Task: estimate the LDA result for Cd4Hg2S4TeSe (space group P1).
Answer: formation energy referenced to the Cm phases of Cd<sub>2</sub>HgS<sub>2</sub>Te and Cd<sub>2</sub>HgS<sub>2</sub>Se 2.101 meV per atom